Simulation summary

| Crystal | Case | Theory | Cell volume per atom [A^3/atom] |
|---|---|---|---|
| orthorhombic Cu2ZnSiSe4 | at 1.5 gigapascals | MACE-MPA-0 (machine-learned potential) | 21.4 |